SrCoO2 (Cmcm), (110) surface
functional: r²SCAN
surface energy per unit area: 0.81 J/m^2

tetragonal SrCuF4 (I4/mcm, tetragonal)
functional: r²SCAN+U
maximum local magnetic moment: 0.79 μ_B
μ_0M_s: 0.00 T
lowest energy among non-FM spin configurations, referenced to FM: -1 meV per magnetic atom

rhombohedral La2NBr2(10-17) surface (R-3m, rhombohedral)
functional: r²SCAN+rVV10
surface energy per unit area: 0.26 J/m^2

tetragonal Rb2TcBr4Cl2(1 0 1) surface (I4/mmm, tetragonal)
functional: the study of adsorption in HSE06 (starting from r²SCAN+rVV10's structures)
ΔE_ads(CO) at the HSE06 level: -0.10 eV

tetragonal CuGa2AsS2(0 0 1) surface (I-4m2, tetragonal)
functional: r²SCAN
remark: may be polar
surface energy per unit area: 1.28 J/m^2

monoclinic LiCaBr3 (P21/m, monoclinic), neutral vacancy on the Ca sublattice
functional: r²SCAN+rVV10
vacancy-induced Δμ_tot: 0.00 μ_B

Hg3CdSe4 (Pmn21)
functional: the study of doping limits (r²SCAN+rVV10, against HSE06's band edges)
upper limit of the Fermi level under n-type doping, measured down from the CBM: -0.87 eV

monoclinic Rb24La7ReSb16O48 (Cm, monoclinic)
functional: r²SCAN
calculated band gap: 0.60 eV

α-samarium(III) sulfide
functional: r²SCAN
remark: 4f moments left out
total magnetic moment per atom: 0.00 μB per atom

rhombohedral MgAg3Au2(11-20) surface (R32, rhombohedral)
functional: r²SCAN
surface energy per unit area: 0.96 J/m^2

tetragonal Ti5GaSb2(1 0 1) surface (I4/mcm, tetragonal)
functional: r²SCAN
remark: on (101), next to Ti
EFS(H2O dissociation, adjacent fragments, r²SCAN): -3.79 eV

beta-DyAl3(01-12) surface
functional: PBEsol
surface energy per unit area: 1.37 J/m^2